DFT results

* ordered Ta0.25Nb1.75N3 (Pm, no. 6): r2SCAN+SOC (remark: doubtful: it includes the strain energy of another functional's geometry) alloy formation enthalpy from the Pnma parent compounds Ta2N3 and Nb2N3 -1.190 meV/atom